Relaxed structures from a DFT study of an adatom of W on free-standing monolayer WSe2 (2H) under 2% biaxial compression

They can include metastable forms and reference structures, such as a clean host or a free molecule. Learned potentials proposed many of the starting structures, and made any amorphous part.

A slab (Se72W37, charge +1, net moment 5 μB), relaxed in HSE06:
109
Lattice="19.3288 0 0 -9.6644 16.7392 0 0 0 19" pbc="T T F"
Se 6.437 1.86 7.031
Se 9.666 1.86 7.015
Se 12.896 1.86 7.031
Se 4.832 4.641 7.031
Se 8.055 4.648 7.014
Se 11.278 4.648 7.014
Se 14.501 4.641 7.031
Se -3.219 7.434 7.02
Se 0.002 7.425 7.029
Se 3.223 7.434 7.019
Se 6.446 7.438 7.015
Se 9.667 7.44 7.014
Se 12.887 7.438 7.015
Se -4.834 10.231 7.02
Se -1.61 10.227 7.016
Se 1.614 10.227 7.016
Se 4.838 10.231 7.019
Se 8.061 10.234 7.031
Se 11.272 10.234 7.031
Se -3.231 13.025 7.029
Se 0.002 13.02 7.016
Se 3.235 13.025 7.029
Se -1.613 15.81 7.02
Se 1.617 15.81 7.019
Se 3.216 1.855 7.064
Se 16.117 1.855 7.065
Se -1.607 4.63 7.054
Se 1.611 4.63 7.053
Se -6.456 13.029 7.054
Se 6.46 13.028 7.053
Se 9.666 13.026 7.065
Se -4.847 15.816 7.054
Se 4.851 15.816 7.054
Se 0.002 1.821 7.152
Se -8.084 15.827 7.152
Se 8.088 15.827 7.152
W 6.454 0.001 8.718
W 9.666 0 8.702
W 12.879 0.001 8.718
W 4.84 2.792 8.733
W 8.059 2.792 8.705
W 11.274 2.791 8.705
W 14.493 2.792 8.734
W -3.226 5.585 8.719
W 0.002 5.577 8.733
W 3.23 5.585 8.718
W 6.449 5.58 8.705
W 9.667 5.579 8.699
W 12.884 5.58 8.705
W -4.831 8.368 8.703
W -1.61 8.369 8.705
W 1.614 8.369 8.705
W 4.836 8.368 8.702
W 8.057 8.364 8.705
W 11.276 8.364 8.705
W -6.438 11.149 8.719
W 6.442 11.149 8.718
W -3.22 11.157 8.706
W 0.002 11.158 8.7
W 3.224 11.157 8.705
W 9.667 11.152 8.733
W -4.831 13.949 8.734
W -1.608 13.949 8.706
W 1.612 13.949 8.705
W 4.836 13.949 8.733
W 3.248 0.02 8.772
W 16.085 0.019 8.772
W 1.643 2.8 8.771
W 17.69 2.799 8.772
W 8.061 13.917 8.771
W 11.271 13.917 8.772
W 0.002 -0.001 8.881
Se 6.466 1.863 10.404
Se 9.666 1.86 10.39
Se 12.867 1.863 10.404
Se -1.628 4.692 10.427
Se 1.633 4.692 10.427
Se 4.849 4.664 10.404
Se 8.061 4.652 10.389
Se 11.272 4.652 10.389
Se 14.484 4.664 10.404
Se 6.446 7.438 10.39
Se 9.666 7.432 10.389
Se 12.887 7.438 10.39
Se -3.224 7.451 10.395
Se 0.002 7.454 10.399
Se 3.228 7.451 10.395
Se -4.821 10.218 10.395
Se -1.606 10.23 10.389
Se 1.61 10.23 10.389
Se 4.825 10.218 10.395
Se 8.049 10.208 10.404
Se 11.284 10.208 10.404
Se -6.414 12.98 10.427
Se -3.206 13.011 10.399
Se 0.002 13.015 10.389
Se 3.21 13.01 10.399
Se 6.418 12.979 10.427
Se -4.783 15.804 10.427
Se -1.596 15.806 10.395
Se 1.599 15.806 10.395
Se 4.787 15.804 10.427
Se 3.258 1.879 10.456
Se 16.075 1.879 10.456
Se 0.002 2.015 10.509
Se 9.666 12.978 10.456
Se -7.915 15.729 10.51
Se 7.92 15.73 10.509
W -9.659 16.735 11.986

A slab (Se72W37, net moment 6 μB), relaxed in HSE06:
109
Lattice="19.3288 0 0 -9.6644 16.7392 0 0 0 19" pbc="T T F"
Se -0.003 1.858 6.709
Se 3.222 1.859 6.697
Se 6.443 1.859 6.695
Se 9.665 1.859 6.695
Se 12.886 1.859 6.697
Se 16.111 1.858 6.709
Se -1.61 4.645 6.704
Se 1.611 4.65 6.697
Se 4.832 4.649 6.695
Se 8.054 4.649 6.693
Se 11.276 4.649 6.695
Se 14.497 4.65 6.697
Se -3.22 7.437 6.7
Se -0.001 7.437 6.7
Se 3.221 7.44 6.695
Se 6.443 7.44 6.693
Se 9.665 7.44 6.693
Se 12.887 7.44 6.695
Se -4.831 10.23 6.698
Se -1.61 10.229 6.698
Se 1.611 10.23 6.698
Se 4.832 10.23 6.695
Se 8.054 10.23 6.695
Se 11.277 10.23 6.695
Se -6.445 13.022 6.7
Se -3.222 13.02 6.699
Se 0.001 13.02 6.698
Se 3.224 13.021 6.7
Se 6.443 13.02 6.697
Se 9.665 13.02 6.697
Se -8.058 15.812 6.704
Se -4.835 15.81 6.7
Se -1.61 15.808 6.698
Se 1.614 15.81 6.7
Se 4.837 15.811 6.704
Se 8.054 15.813 6.709
W 0 0 8.397
W 3.22 0.002 8.387
W 6.443 0 8.383
W 9.665 0 8.383
W 12.888 0.002 8.387
W 16.108 0 8.397
W -1.61 2.789 8.397
W 1.617 2.793 8.38
W 4.834 2.79 8.381
W 8.054 2.79 8.38
W 11.274 2.79 8.381
W 14.491 2.793 8.38
W 0.001 5.577 8.387
W 3.223 5.581 8.381
W 6.444 5.58 8.379
W 9.664 5.58 8.379
W 12.886 5.581 8.381
W 16.107 5.577 8.387
W -4.832 8.369 8.383
W -1.61 8.369 8.385
W 1.612 8.369 8.383
W 4.833 8.369 8.38
W 8.054 8.369 8.379
W 11.275 8.369 8.38
W -6.443 11.159 8.383
W -3.221 11.159 8.384
W 0 11.159 8.384
W 3.222 11.159 8.383
W 6.442 11.158 8.381
W 9.666 11.158 8.381
W -4.832 13.949 8.385
W -1.61 13.949 8.384
W 1.611 13.949 8.385
W 4.835 13.95 8.387
W 8.054 13.943 8.381
W 11.273 13.95 8.387
Se -0.004 1.857 10.093
Se 3.225 1.863 10.07
Se 6.445 1.861 10.067
Se 9.663 1.861 10.067
Se 12.882 1.863 10.07
Se 16.112 1.857 10.093
Se -1.61 4.654 10.078
Se 1.616 4.651 10.07
Se 4.835 4.651 10.065
Se 8.054 4.65 10.065
Se 11.274 4.651 10.065
Se 14.492 4.651 10.07
Se -3.222 7.44 10.069
Se 0.002 7.44 10.069
Se 3.223 7.44 10.067
Se 6.444 7.439 10.065
Se 9.664 7.439 10.065
Se 12.885 7.44 10.067
Se -4.832 10.229 10.068
Se -1.61 10.23 10.07
Se 1.612 10.229 10.068
Se 4.833 10.228 10.067
Se 8.054 10.227 10.065
Se 11.275 10.228 10.067
Se -6.443 13.018 10.07
Se -3.221 13.019 10.07
Se 0 13.019 10.07
Se 3.222 13.018 10.069
Se 6.444 13.014 10.07
Se 9.664 13.015 10.07
Se -8.05 15.807 10.078
Se -4.831 15.81 10.07
Se -1.61 15.81 10.068
Se 1.61 15.81 10.069
Se 4.829 15.807 10.078
Se 8.054 15.814 10.093
W 17.724 0.931 12.307

A slab (Se72W37, charge +2, net moment 4 μB), relaxed in HSE06:
109
Lattice="19.3288 0 0 -9.6644 16.7392 0 0 0 19" pbc="T T F"
Se 0.011 1.869 6.605
Se 3.232 1.865 6.604
Se 6.454 1.864 6.593
Se 9.675 1.867 6.594
Se 12.9 1.865 6.602
Se 16.116 1.867 6.604
Se -1.598 4.651 6.605
Se 1.623 4.652 6.597
Se 4.842 4.656 6.593
Se 8.066 4.656 6.591
Se 11.286 4.653 6.593
Se 14.505 4.654 6.6
Se -3.211 7.442 6.593
Se 0.01 7.444 6.595
Se 3.234 7.446 6.593
Se 6.455 7.444 6.594
Se 9.674 7.446 6.593
Se 12.898 7.446 6.593
Se -4.824 10.236 6.593
Se -1.598 10.236 6.592
Se 1.624 10.234 6.594
Se 4.844 10.236 6.599
Se 8.066 10.238 6.602
Se 11.284 10.234 6.6
Se -6.435 13.029 6.605
Se -3.212 13.025 6.595
Se 0.012 13.027 6.594
Se 3.238 13.028 6.602
Se 6.453 13.021 6.606
Se 9.675 13.022 6.604
Se -8.04 15.814 6.605
Se -4.823 15.817 6.597
Se -1.598 15.817 6.593
Se 1.623 15.815 6.599
Se 4.839 15.816 6.606
Se 8.066 15.815 6.646
W 0.046 0.026 8.3
W 3.235 0.005 8.292
W 6.455 0.004 8.282
W 9.676 0.007 8.282
W 12.89 0.007 8.292
W 16.087 0.024 8.301
W -1.603 2.792 8.298
W 1.622 2.798 8.292
W 4.849 2.799 8.283
W 8.062 2.798 8.279
W 11.285 2.795 8.283
W 14.509 2.799 8.293
W -3.213 5.585 8.286
W 0.017 5.587 8.286
W 3.232 5.587 8.282
W 6.455 5.582 8.279
W 9.677 5.586 8.28
W 12.892 5.588 8.282
W -4.819 8.377 8.281
W -1.603 8.377 8.28
W 1.623 8.372 8.281
W 4.845 8.374 8.282
W 8.064 8.374 8.284
W 11.286 8.369 8.282
W -6.433 11.164 8.286
W -3.211 11.162 8.28
W 0.013 11.166 8.28
W 3.231 11.166 8.286
W 6.452 11.158 8.293
W 9.679 11.164 8.293
W 8.064 13.919 8.302
W -8.048 13.954 8.298
W -4.817 13.959 8.285
W -1.602 13.958 8.281
W 1.622 13.954 8.286
W 4.847 13.957 8.297
Se 8.067 15.816 9.923
Se 0.017 1.884 9.99
Se 3.243 1.871 9.974
Se 6.458 1.865 9.969
Se 9.671 1.868 9.968
Se 12.889 1.871 9.976
Se 16.111 1.882 9.991
Se -1.598 4.664 9.973
Se 1.627 4.663 9.975
Se 4.845 4.658 9.969
Se 8.066 4.656 9.967
Se 11.283 4.656 9.97
Se 14.501 4.665 9.973
Se -3.21 7.447 9.97
Se 0.01 7.449 9.969
Se 3.234 7.446 9.969
Se 6.454 7.44 9.968
Se 9.674 7.442 9.97
Se 12.899 7.447 9.969
Se -4.819 10.234 9.97
Se -1.598 10.236 9.967
Se 1.619 10.232 9.969
Se 4.837 10.228 9.974
Se 8.066 10.226 9.976
Se 11.291 10.225 9.973
Se -6.423 13.022 9.974
Se -3.208 13.022 9.968
Se 0.007 13.024 9.969
Se 3.226 13.022 9.976
Se 6.442 13.008 9.989
Se 9.686 13.01 9.991
Se -8.024 15.811 9.989
Se -4.812 15.815 9.975
Se -1.599 15.815 9.969
Se 1.612 15.813 9.974
Se 4.823 15.813 9.989
W 8.103 15.85 12.409

A slab (Se72W37, charge -1, net moment 5 μB), relaxed in r2SCAN+rVV10:
109
Lattice="19.3992 0 0 -9.6996 16.8002 0 0 0 19" pbc="T T F"
Se 6.453 1.868 7.023
Se 9.697 1.868 7.005
Se 12.938 1.867 7.011
Se 16.158 1.872 7.008
Se -1.61 4.639 7.038
Se 1.613 4.643 7.048
Se 4.843 4.659 7.028
Se 8.078 4.667 7.008
Se 11.314 4.668 6.997
Se 14.552 4.662 7.01
Se -3.23 7.464 7.004
Se 0.003 7.454 7.019
Se 3.231 7.461 7.02
Se 6.463 7.469 7.012
Se 9.697 7.471 7.008
Se 12.93 7.469 7.004
Se -4.853 10.27 7.011
Se -1.615 10.266 7.008
Se 1.62 10.265 7.01
Se 4.855 10.272 7.02
Se 8.087 10.277 7.028
Se 11.308 10.278 7.023
Se -6.481 13.079 7.041
Se -3.244 13.073 7.018
Se 0.002 13.067 7.009
Se 3.246 13.072 7.019
Se 6.485 13.082 7.048
Se -4.868 15.875 7.042
Se -1.621 15.868 7.011
Se 1.621 15.866 7.004
Se 4.878 15.876 7.04
Se 0.005 1.819 7.122
Se 3.216 1.862 7.057
Se 9.695 13.084 7.056
Se -8.118 15.887 7.127
Se 8.127 15.886 7.122
W 6.474 0.001 8.711
W 9.704 0 8.694
W 12.924 0.002 8.7
W 16.172 0.061 8.728
W 4.848 2.799 8.727
W 8.083 2.801 8.699
W 11.314 2.807 8.692
W 14.55 2.8 8.709
W 17.733 2.768 8.728
W -3.239 5.607 8.699
W 0.002 5.597 8.724
W 3.235 5.602 8.718
W 6.468 5.604 8.703
W 9.701 5.6 8.692
W 12.926 5.599 8.691
W -4.848 8.397 8.693
W -1.618 8.399 8.698
W 1.614 8.404 8.705
W 4.849 8.401 8.704
W 8.081 8.397 8.703
W 11.315 8.399 8.698
W -6.464 11.193 8.711
W -3.231 11.2 8.699
W 0.003 11.199 8.697
W 3.229 11.201 8.705
W 6.466 11.198 8.718
W 9.7 11.202 8.727
W -4.85 14 8.724
W -1.615 13.999 8.699
W 1.618 14.003 8.698
W 4.855 14 8.725
W 3.249 0.014 8.759
W 1.63 2.803 8.77
W 8.088 13.987 8.77
W 11.312 13.979 8.758
W -9.695 16.797 8.864
Se 6.481 1.87 10.401
Se 9.703 1.869 10.383
Se 12.923 1.871 10.388
Se -1.637 4.67 10.396
Se 1.625 4.699 10.427
Se 4.86 4.675 10.404
Se 8.089 4.668 10.386
Se 11.314 4.668 10.384
Se 14.541 4.674 10.387
Se -3.235 7.469 10.388
Se -0.006 7.475 10.397
Se 3.233 7.476 10.397
Se 6.466 7.467 10.394
Se 9.702 7.462 10.386
Se 12.933 7.463 10.382
Se -4.841 10.256 10.388
Se -1.614 10.266 10.385
Se 1.612 10.269 10.395
Se 4.842 10.263 10.397
Se 8.082 10.254 10.404
Se 11.321 10.253 10.4
Se -6.443 13.036 10.421
Se 6.444 13.044 10.427
Se -3.222 13.061 10.395
Se 0.002 13.066 10.386
Se 3.224 13.068 10.398
Se -4.811 15.862 10.422
Se -1.603 15.865 10.389
Se 1.614 15.868 10.389
Se 4.838 15.884 10.396
Se 3.252 1.876 10.455
Se 16.136 1.885 10.456
Se 9.701 13.046 10.456
Se -7.963 15.795 10.523
Se 0.005 1.999 10.583
Se 7.978 15.797 10.583
W -9.68 16.791 12.003

A slab (Se72W37, charge -1, net moment 3 μB), relaxed in r2SCAN+rVV10:
109
Lattice="19.3992 0 0 -9.6996 16.8002 0 0 0 19" pbc="T T F"
Se 9.684 1.862 7.148
Se 12.934 1.862 7.15
Se 8.063 4.655 7.148
Se 11.302 4.657 7.127
Se 14.544 4.655 7.128
Se -3.228 7.467 7.112
Se 0.01 7.453 7.144
Se 6.455 7.455 7.148
Se 9.685 7.459 7.127
Se 12.924 7.462 7.112
Se -4.847 10.271 7.113
Se -1.608 10.272 7.124
Se 1.627 10.269 7.141
Se 4.857 10.273 7.15
Se 11.304 10.268 7.128
Se -3.241 13.082 7.144
Se 0.007 13.075 7.141
Se 1.626 15.869 7.149
Se 3.194 1.844 7.245
Se 6.433 1.864 7.183
Se 16.165 1.864 7.163
Se 1.613 4.622 7.208
Se 4.831 4.639 7.183
Se -1.608 4.653 7.157
Se 3.232 7.456 7.153
Se 8.08 10.27 7.15
Se -6.474 13.081 7.158
Se 3.256 13.08 7.159
Se 6.496 13.094 7.183
Se 9.698 13.067 7.165
Se -4.89 15.886 7.209
Se -1.626 15.871 7.153
Se 4.889 15.878 7.183
Se -0.006 1.826 7.28
Se -8.122 15.881 7.281
Se 8.16 15.911 7.294
W 12.934 0.001 8.845
W 8.074 2.797 8.846
W 11.307 2.801 8.827
W 14.544 2.807 8.844
W 6.46 5.594 8.847
W 9.692 5.595 8.821
W 12.922 5.6 8.807
W 16.15 5.615 8.811
W -1.617 8.404 8.812
W 1.617 8.405 8.834
W 4.848 8.403 8.837
W 8.079 8.391 8.828
W 11.311 8.391 8.807
W 14.547 8.399 8.796
W -3.23 11.197 8.812
W 0.004 11.202 8.822
W 3.237 11.204 8.837
W 6.468 11.2 8.845
W 9.703 11.192 8.844
W 12.938 11.179 8.811
W -1.612 13.998 8.834
W 1.622 14.002 8.837
W 0.002 16.797 8.837
W 16.167 0.06 8.887
W 1.605 2.791 8.949
W 4.832 2.79 8.898
W 17.72 2.811 8.873
W -0.006 5.604 8.859
W 3.234 5.61 8.863
W 11.295 13.94 8.874
W -4.849 13.992 8.86
W 4.864 14.008 8.864
W 8.135 13.971 8.888
W -6.481 16.795 8.949
W -3.223 16.796 8.863
W 0.064 0.037 9.035
Se 9.701 1.866 10.525
Se 12.918 1.876 10.524
Se -1.663 4.72 10.531
Se 8.087 4.669 10.527
Se 11.313 4.672 10.507
Se 14.532 4.688 10.508
Se -3.244 7.481 10.495
Se -0.011 7.488 10.523
Se 3.232 7.488 10.535
Se 6.467 7.468 10.525
Se 9.703 7.461 10.507
Se 12.932 7.466 10.49
Se -4.843 10.25 10.495
Se 8.084 10.249 10.525
Se 11.327 10.241 10.509
Se -1.618 10.266 10.503
Se 1.614 10.273 10.52
Se 4.849 10.268 10.529
Se -6.443 12.999 10.531
Se -3.22 13.046 10.523
Se 0.004 13.061 10.519
Se 3.233 13.067 10.533
Se 6.473 13.053 10.55
Se -1.598 15.855 10.535
Se 1.617 15.866 10.528
Se 4.841 15.879 10.549
Se 3.23 1.865 10.641
Se 6.477 1.862 10.557
Se 16.128 1.897 10.589
Se 1.622 4.719 10.57
Se 4.851 4.678 10.557
Se 9.707 13.019 10.59
Se -4.801 15.845 10.57
Se 8.024 15.833 10.718
Se -0.087 2.156 10.796
Se -7.872 15.644 10.801
W 0.167 0.096 11.888

A slab (Se72W37, charge -1, net moment 5 μB), relaxed in r2SCAN+rVV10:
109
Lattice="19.3992 0 0 -9.6996 16.8002 0 0 0 19" pbc="T T F"
Se 3.231 1.87 6.742
Se 6.468 1.865 6.741
Se 9.699 1.865 6.742
Se 12.935 1.87 6.743
Se 1.618 4.663 6.743
Se 4.849 4.666 6.742
Se 8.083 4.67 6.735
Se 11.318 4.666 6.743
Se 14.548 4.663 6.743
Se 3.231 7.468 6.741
Se 6.47 7.464 6.734
Se 9.697 7.465 6.735
Se 12.934 7.468 6.742
Se -4.849 10.267 6.746
Se -1.616 10.27 6.742
Se 1.616 10.267 6.746
Se 4.847 10.266 6.74
Se 8.083 10.267 6.741
Se 11.319 10.266 6.741
Se -6.47 13.073 6.749
Se -3.23 13.065 6.742
Se -0.003 13.065 6.742
Se 3.237 13.073 6.749
Se 6.47 13.067 6.741
Se 9.697 13.067 6.741
Se -4.857 15.867 6.749
Se -1.616 15.866 6.746
Se 1.625 15.867 6.749
Se -0.014 1.859 6.752
Se 16.18 1.859 6.754
Se -1.617 4.657 6.757
Se -3.229 7.46 6.751
Se -0.004 7.46 6.75
Se -8.091 15.871 6.755
Se 4.859 15.872 6.756
Se 8.084 15.883 6.751
W 3.227 0.009 8.439
W 6.466 -0.001 8.433
W 9.701 -0.001 8.433
W 12.94 0.009 8.439
W 1.612 2.797 8.426
W 4.855 2.799 8.43
W 8.083 2.806 8.43
W 11.312 2.799 8.431
W 14.552 2.798 8.428
W 0.005 5.59 8.44
W 3.235 5.604 8.43
W 6.47 5.601 8.428
W 9.697 5.602 8.428
W 12.931 5.604 8.432
W 16.161 5.589 8.44
W -4.849 8.399 8.434
W -1.616 8.408 8.437
W 1.615 8.399 8.433
W 4.855 8.396 8.429
W 8.083 8.397 8.427
W 11.311 8.397 8.43
W -6.466 11.201 8.433
W -3.23 11.201 8.435
W -0.002 11.201 8.435
W 3.233 11.202 8.432
W 6.464 11.196 8.429
W 9.703 11.195 8.429
W -4.843 13.996 8.436
W -1.616 13.997 8.435
W 1.611 13.996 8.436
W 4.861 14.001 8.438
W 8.083 14.004 8.425
W 11.306 14.001 8.438
W 16.175 0.003 8.458
W 19.392 0.004 8.458
W 17.785 2.79 8.46
Se 3.235 1.875 10.125
Se 6.468 1.868 10.121
Se 9.698 1.867 10.121
Se 12.932 1.874 10.126
Se -1.616 4.672 10.138
Se 1.625 4.663 10.125
Se 4.852 4.668 10.116
Se 8.083 4.672 10.123
Se 11.314 4.668 10.117
Se 14.542 4.663 10.126
Se -3.233 7.464 10.123
Se 0.001 7.464 10.123
Se 3.235 7.467 10.121
Se 6.471 7.464 10.122
Se 9.695 7.464 10.122
Se 12.931 7.468 10.122
Se -4.851 10.266 10.122
Se -1.616 10.272 10.131
Se 1.618 10.266 10.121
Se 4.85 10.264 10.12
Se 8.083 10.264 10.115
Se 11.316 10.265 10.121
Se -6.469 13.068 10.122
Se -3.228 13.064 10.13
Se -0.004 13.064 10.13
Se 3.237 13.068 10.122
Se 6.473 13.061 10.124
Se 9.693 13.061 10.124
Se -8.078 15.864 10.137
Se -4.852 15.868 10.122
Se -1.616 15.868 10.121
Se 1.62 15.868 10.122
Se 4.847 15.864 10.136
Se -0.013 1.857 10.18
Se 16.182 1.857 10.178
Se 8.084 15.881 10.176
W 17.775 0.925 12.266

A slab (Se72W37, charge -1, net moment 1 μB), relaxed in r2SCAN+rVV10:
109
Lattice="19.3992 0 0 -9.6996 16.8002 0 0 0 19" pbc="T T F"
Se 6.456 1.869 7.146
Se 9.701 1.867 7.13
Se 12.947 1.868 7.148
Se 4.846 4.656 7.147
Se 8.083 4.667 7.129
Se 11.319 4.666 7.129
Se 14.555 4.654 7.148
Se -0.001 7.446 7.147
Se -3.231 7.46 7.134
Se 3.229 7.461 7.134
Se 6.467 7.467 7.131
Se 9.7 7.47 7.13
Se 12.932 7.467 7.133
Se -4.854 10.272 7.134
Se -1.62 10.264 7.133
Se 1.615 10.264 7.132
Se 4.852 10.271 7.133
Se 8.091 10.279 7.149
Se 11.308 10.279 7.148
Se -3.251 13.076 7.146
Se -0.003 13.066 7.131
Se 3.244 13.073 7.143
Se -1.622 15.866 7.132
Se 1.622 15.866 7.132
Se 3.227 1.863 7.174
Se 16.174 1.861 7.175
Se -1.608 4.631 7.178
Se 1.61 4.635 7.176
Se -6.493 13.092 7.178
Se 6.485 13.087 7.169
Se 9.698 13.077 7.176
Se -4.879 15.876 7.176
Se 4.877 15.872 7.168
Se 0.007 1.801 7.292
Se -8.134 15.905 7.289
Se 8.145 15.902 7.302
W 6.478 0.003 8.831
W 9.7 -0.001 8.818
W 8.087 2.803 8.821
W 11.314 2.802 8.822
W 3.241 5.607 8.833
W 6.471 5.601 8.822
W 9.701 5.601 8.817
W 12.93 5.6 8.823
W 16.16 5.606 8.833
W -4.849 8.401 8.82
W -1.618 8.399 8.825
W 1.615 8.4 8.824
W 4.848 8.4 8.819
W 8.084 8.397 8.823
W 11.314 8.398 8.823
W -3.234 11.199 8.824
W -0.001 11.199 8.82
W 3.23 11.197 8.822
W 6.46 11.195 8.833
W 12.935 11.191 8.833
W -1.617 13.999 8.823
W 1.613 13.999 8.822
W 3.226 16.798 8.832
W 16.142 0.04 8.889
W 3.245 0.055 8.892
W 1.671 2.781 8.893
W 4.848 2.798 8.855
W 14.553 2.798 8.856
W 17.737 2.772 8.886
W 0.001 5.592 8.855
W 9.7 11.205 8.856
W -4.855 14.004 8.855
W 4.851 14.001 8.851
W 8.105 13.96 8.89
W 11.27 13.976 8.886
W 0.019 0.006 9.065
Se 6.485 1.871 10.523
Se 9.7 1.866 10.508
Se 12.917 1.867 10.522
Se -1.64 4.688 10.537
Se 1.643 4.697 10.541
Se 4.863 4.68 10.523
Se 8.088 4.669 10.508
Se 11.313 4.669 10.509
Se 14.54 4.679 10.524
Se -3.236 7.475 10.516
Se -0.001 7.475 10.521
Se 3.236 7.477 10.514
Se 6.466 7.467 10.508
Se 9.699 7.463 10.51
Se 12.932 7.467 10.509
Se -4.844 10.26 10.516
Se -1.616 10.267 10.511
Se 1.613 10.267 10.511
Se 4.84 10.259 10.514
Se 8.076 10.253 10.523
Se 11.322 10.253 10.524
Se -6.459 13.035 10.536
Se 6.444 13.032 10.544
Se -3.225 13.062 10.521
Se -0.001 13.063 10.51
Se 3.22 13.059 10.518
Se -4.808 15.875 10.539
Se -1.606 15.864 10.513
Se 1.606 15.863 10.513
Se 4.809 15.865 10.543
Se 3.262 1.882 10.607
Se 16.141 1.875 10.601
Se 9.694 13.042 10.601
Se 0.016 2.096 10.811
Se -7.871 15.766 10.812
Se 7.893 15.759 10.764
W 0.02 0.006 11.871

A slab (Se72W37, charge -1, net moment 3 μB), relaxed in HSE06:
109
Lattice="19.3288 0 0 -9.6644 16.7392 0 0 0 19" pbc="T T F"
Se 9.651 1.857 7.147
Se 12.889 1.856 7.149
Se 8.037 4.64 7.148
Se 11.263 4.642 7.128
Se 14.493 4.639 7.129
Se -3.216 7.441 7.114
Se 0.01 7.426 7.144
Se 6.434 7.43 7.148
Se 9.652 7.433 7.129
Se 12.879 7.436 7.114
Se -4.828 10.234 7.114
Se -1.601 10.235 7.126
Se 1.621 10.232 7.142
Se 4.839 10.236 7.149
Se 8.052 10.233 7.15
Se 11.264 10.231 7.129
Se -3.228 13.035 7.144
Se 0.007 13.027 7.141
Se 1.62 15.812 7.148
Se 3.187 1.839 7.24
Se 6.413 1.858 7.18
Se 16.107 1.858 7.163
Se -1.601 4.636 7.157
Se 1.609 4.608 7.204
Se 4.816 4.624 7.18
Se 3.222 7.43 7.152
Se -6.451 13.035 7.157
Se 3.244 13.032 7.158
Se 6.472 13.046 7.182
Se 9.663 13.02 7.164
Se -4.87 15.828 7.204
Se -1.619 15.814 7.152
Se 4.87 15.821 7.181
Se -0.003 1.814 7.283
Se -8.096 15.829 7.285
Se 8.132 15.854 7.291
W 12.887 0.002 8.84
W 8.048 2.788 8.842
W 11.268 2.791 8.824
W 14.492 2.796 8.84
W 6.438 5.575 8.842
W 9.659 5.576 8.818
W 12.877 5.58 8.805
W 16.094 5.595 8.808
W -4.833 8.369 8.794
W -1.61 8.374 8.809
W 1.612 8.374 8.83
W 4.832 8.373 8.833
W 8.051 8.362 8.824
W 11.271 8.362 8.805
W 12.892 11.141 8.809
W -3.218 11.157 8.809
W 0.005 11.162 8.819
W 3.226 11.163 8.833
W 6.445 11.159 8.84
W 9.668 11.152 8.841
W -1.606 13.948 8.83
W 1.616 13.952 8.833
W 0.003 16.737 8.832
W 3.216 -0.001 8.94
W 16.107 0.059 8.881
W 1.608 2.785 8.939
W 4.819 2.782 8.89
W 17.657 2.801 8.868
W -0.004 5.584 8.854
W 3.224 5.59 8.857
W -4.831 13.943 8.854
W 8.104 13.919 8.881
W 11.255 13.89 8.87
W 4.846 13.957 8.859
W -3.212 16.735 8.857
W 0.053 0.032 9.041
Se 6.456 1.856 10.547
Se 9.667 1.86 10.516
Se 12.873 1.869 10.516
Se -1.654 4.7 10.522
Se 4.835 4.663 10.547
Se 8.059 4.653 10.519
Se 11.274 4.655 10.5
Se 14.482 4.671 10.501
Se 6.444 7.442 10.517
Se 9.669 7.435 10.501
Se 12.887 7.44 10.484
Se -3.231 7.453 10.489
Se -0.01 7.46 10.515
Se 3.221 7.46 10.526
Se -4.825 10.214 10.489
Se -1.611 10.229 10.496
Se 1.609 10.235 10.512
Se 4.832 10.23 10.521
Se 8.055 10.213 10.517
Se 11.287 10.206 10.502
Se -6.421 12.956 10.524
Se -3.209 13.001 10.515
Se 0.004 13.015 10.512
Se 3.222 13.02 10.524
Se 6.449 13.005 10.54
Se -1.592 15.799 10.526
Se 1.612 15.809 10.52
Se 4.823 15.822 10.539
Se 3.223 1.86 10.628
Se 16.073 1.889 10.58
Se 1.617 4.702 10.56
Se 9.672 12.974 10.581
Se -4.784 15.788 10.561
Se 7.985 15.768 10.708
Se -0.079 2.147 10.779
Se -7.844 15.597 10.78
W 0.152 0.089 11.886
